Task: estimate the rev-vdW-DF2 result for the reaction RuCl4* + AlCl2* → AlCl3* + RuCl3* on the Al-terminated RuAl(100) surface (remark: the saddle is only one stage's, and another may be higher; DFT didn't follow the whole path).
Answer: Ru-Cl distance in the transition state (breaking bond) 2.46 Å, Cl-Al distance in the transition state (forming bond) 3.56 Å, magnitude of the transition state's imaginary frequency (rigid slab) 6 cm-1, net Bader charge on the adsorbate in the transition state -2.54 e and zero-point correction to the forward barrier -0.01 eV